Calculated properties

Formula & Space group & System & expt. & Functional & Remark & Workfunction [eV] \\
\hline
Zr3In2Al & P4/mmm & (110) surface, 8.7 Å film & - & DFT-LDA & - & 4.04 \\
VSnO4 & I41md & (100) surface, 9.8 Å film & - & DFT (PBEsol) & doubtful & 5.20 \\
Fe$_{2}$O$_{3}$ (10$\bar{1}$1) & #167 & 7.8 Å film & Fe2O3 (γ, spinel type, Fd-3m): work function = 3.9 eV & BEEF-vdW & - & 5.48 \\
Mg2In3 & R-3m & (0001) surface, 12.2 Å film & - & r2SCAN meta-GGA & - & 4.18 \\